Simulation summary

Within HSE, the (11-20) surface of CoCuO3 in R-3 (7.2 Å film) is found to have a total magnetic moment per atom of 0.27 μB/atom. Within r2SCAN+D3(BJ), a 2D slab of TaBSe in R3̄m, no. 166 (2-layer) (remark: doubtful) is found to have a cleavage energy of 0.64 J/m2. Within GGA-PBEsol, TiMoAl4 in Imma is found to have a ΔHf of -0.30 eV atom⁻¹. Ge substituting for Cr in CrIr3 in Pm-3m (1 in 8) was studied in r²SCAN, where its a equals 3.811 Å, its mean dopant-site bond length (CN = 12) equals 2.731 Å and its change in average atomic volume equals 0.375 %. Within SevenNet-l3i5 (machine-learned potential), Mo₂C in I4/mcm, no. 140 is found to have a mean atomic volume of 11.8 Å3/atom. Within r²SCAN, L12 Fe3Ga in Pm-3m is found to have a total magnetic moment per atom of 1.81 μB/atom. A (100)-oriented surface of BaPdAlSi₂ in I4̄m2, no. 119 (film thickness 8.6 Å) was studied in r2SCAN+rVV10, where its E_vac − EF equals 3.57 eV. Ag_Ir in V₆IrAl in Pm3̄, no. 200 (1 in every 4 substituted) was studied in r²SCAN, where its a equals 4.775 Å, its mean dopant-site bond length (CN = 12) equals 2.716 Å and its change in average atomic volume equals 0.921 %. Within LDA, a (100)-oriented surface of RuAsSe in P2₁, no. 4 (film thickness 11.2 Å) (remark: doubtful: the gap is so narrow that the bands may be crossed or inverted) is found to have a calculated smallest valence-to-conduction band gap at the same k-point of 0.208 eV. The (100) surface of FeCu8 in I4/mmm (7.6 Å film) was studied in r²SCAN (remark: not the ground state), where its E_vac − EF equals 4.51 eV. Ge_P (site 3 of 3) in B₅P₃AsSb in R3m, no. 160 (1 in every 12 substituted) was studied in HSE, where its calculated widest gap in the density of states around EF equals 0.984 eV and its calculated energy separation between the highest filled and lowest empty states equals 0.000 eV. Within HSE, a (100)-oriented surface of BaPd₂GeAs in I4/mmm, no. 139 (film thickness 8.8 Å) (remark: doubtful: it includes the strain energy of another functional's geometry) is found to have a γ_surf of 0.92 J/m2. Within v2-sregTM, the (001) surface of ZrCd in P4/nmm (8.9 Å film) is found to have an E_vac − EF of 4.11 eV. Within GGA-PBEsol, a (010)-oriented surface of MgHg₂Te₃ in Imm2, no. 44 (film thickness 13.8 Å) is found to have a valence band maximum below the vacuum level of 5.27 eV. Within DD-r2SCANH, YHBrI in R3m, no. 160 is found to have a calculated widest gap in the density of states around EF of 4.713 eV and a calculated energy separation between the highest filled and lowest empty states of 4.713 eV. Within r²SCAN, TiNi₂ZnAl₄ in I4/mmm, no. 139 is found to have an a of 3.915 Å and a length of lattice vector c of 14.12 Å.